DFT results

When BaO11Ti6 [Cmc2_1] is calculated with HSE06, the calculated smallest direct gap is 1.23 eV.
When C11H7NO6 [P-1] is calculated with r2SCAN+rVV10, the calculated smallest direct gap is 2.22 eV.
We ran r2SCAN+rVV10 on C10H8Br2CdCl2N2 [P2_1/c] and found that its calculated smallest direct gap is 3.86 eV.
When O6RuY2 [P2_1/c] is calculated with HSE06, the calculated smallest direct gap is 1.34 eV.